{"formula": "aqueous [Ce(H2P2O7)(H2O)7]⁺ ion", "case": "capped square antiprismatic, doublet, ligand bound by 2 phosphoryl O, protonated at phosphoryl O ×2; ligand, in any protonation state: pyrophosphate", "xc": "ωB97M-V/SMD//B3LYP-D4 with no outer waters", "partial charge on Ce from IAO population analysis [e]": 1.43, "H2P2O7 ligand charge (IAO) [e]": -1.36, "mean q_IAO per H₂O ligand [e]": 0.13, "IAO charge on the most positive H [e]": 0.440, "atomic spin population of cerium": 1.01}